Formula & Space group & Case & Functional & Remark & Result & experiment \\
\hline
CaBi₂O₄ & C2/c & (101̄) facet & r²SCAN & - & surface energy 0.28 J/m2 & - \\
silver tetraiodobismuthate & Imma & - & r²SCAN & - & net moment 0.00 μB/atom & - \\
Zr₂AlN & P6₃/mmc & (101̄0) facet & the study of adsorption in BEEF-vdW (on RPBE's structures) & - & spread of the adsorption energy of CO over BEEF-vdW's ensemble 0.21 eV & - \\
Fe₄Ni₁₅Sn & P4/mmm & - & r²SCAN & - & energy of formation -0.12 eV/atom & - \\
anti-NiAs-type rhodium monoboride & - & (101̄2) facet & RPBE & on (10−12), nearest to B and Rh & barrier to splitting gaseous H2O in RPBE 0.34 eV; barrier to splitting adsorbed H2O in RPBE 0.58 eV; transition-state energy for splitting H2O in RPBE 0.34 eV; energy of H2O's fragments side by side in RPBE -0.60 eV & - \\
HgCd₄S₅ & R3m & - & HSE & - & calculated least direct gap 1.50 eV; calculated band gap with spin-orbit coupling 1.49 eV; density 5.26 g/cm³; energy above competing phases 3 meV/atom & HgCd4S5 (phase not stated): density = 5.492 g/cm³ (orthorhombic, calculated from X-ray cell) \\
Cu₂ZnGeTe₂S₂ & P1 & - & HSE & - & calculated least direct gap 1.21 eV; calculated band gap with spin-orbit coupling 1.08 eV & - \\
CaGe₂Cl₆ & P2₁/c & - & HSE & - & calculated band gap 4.79 eV & - \\
Ru₃Si & P4/mmm & dilute Au impurity & r²SCAN & - & heat of solution of Au 0.80 eV; heat of solution of Au at saturation 0.80 eV; change of volume by one atom of Au 4.0 Å³ & - \\
Mg₂Be₁₇ & R3̄m & (112̄3) facet & r²SCAN+rVV10 & - & surface energy 1.99 J/m2 & - \\
K6MnTe4 & P63mc & (0001) surface & r²SCAN+rVV10 & - & surface energy 0.35 J/m2 & - \\
BaSeO4 & Pnma & - & DD-RSH-CAM & - & calculated band gap by DD-RSH-CAM 8.75 eV & - \\
Zr₁₅GaSi₁₆ & C2 & - & LDA & - & density 5.79 g/cm³; energy above competing phases 66 meV/atom; states at Fermi level 0.29 per eV per atom & - \\
LiCu₂SbS₄ & I4̄2m & (001) facet & r²SCAN & - & ionization energy 5.27 eV & - \\
Tb4PtGa12 & Im-3m & - & r²SCAN & - & volume 18.5 Å³/atom & - \\
Fe3GaSi2 & P212121 & - & r²SCAN & - & volume 11.6 Å³/atom & - \\
In₂TeS₄ & P4₂/mcm & - & r²SCAN & - & volume 28.6 Å³/atom & - \\
Hf₄Ru₅In & P4/mmm & (110) facet & r²SCAN & - & surface energy 2.45 J/m2 & - \\
Ti₄GeSb₂ & I4/mcm & (110) facet & r²SCAN & on (110), next to Ti & barrier to splitting adsorbed NH3 in r2SCAN 0.58 eV; energy of NH3's fragments side by side in r2SCAN -1.59 eV; transition-state energy for splitting NH3 in r2SCAN -0.37 eV & - \\
cubic trizirconium tetranitride & - & gallium in an interstitial position & r²SCAN & - & volume that one added Ga atom takes up 36.2 Å³; change of the cell's net moment with one Ga atom added 0.00 μB & - \\
Ni2Al & P-3m1 & - & r²SCAN & - & density 7.12 g/cm³; energy above competing phases 30 meV/atom; cohesive energy 4.78 eV/atom; states at Fermi level 0.50 per eV per atom & - \\
Ba₆Bi₁₃Se₂₆ & Pm & - & r²SCAN+rVV10 & - & net moment 0.00 μB/atom & - \\
Sc2InN & P63/mmc & interstitial Li & r²SCAN & - & binding energy of one added Li atom -1.18 eV; voltage for one added Li atom -1.18 V; volume that one added Li atom takes up 10.9 Å³; change of the cell's net moment with one Li atom added 0.00 μB & - \\
Pb₁₅SbSe₁₆ & Im3̄m & - & r²SCAN+rVV10 & - & bulk modulus 55 GPa & - \\
PbIr₂O₆ & P3̄1m & - & r²SCAN & - & share of the equilibrium shape on {0001} 30.8 % & - \\
NaSrYWO₆ & F4̄3m & (100) facet & r²SCAN & perhaps lowered by a distortion & surface energy 1.13 J/m2 & - \\
Cd₃Zn₁₂MnSe₁₆ & I4̄3m & - & r²SCAN & the magnetic order is undecided & net moment 0.16 μB/atom & - \\
MnNi₄Zn₃ & R3̄m & (011̄8) facet & PET-MAD & - & adsorption energy of whole H2S by a learned potential, which relaxed the structures -1.11 eV & - \\
Cu2InAlTe4 & I-4 & - & r²SCAN & - & shear modulus 24 GPa; Young's modulus 63 GPa & - \\
LaNiTeO6 & P312 & - & r²SCAN & - & calculated band gap 0.64 eV & - \\
Cu₆ZnSi & P6̄m2 & - & r²SCAN & - & shear modulus 52 GPa; Young's modulus 139 GPa & - \\
Cu3Nb2O8 & P-1 & (01-1) surface & r²SCAN+rVV10 & - & surface energy 0.98 J/m2 & - \\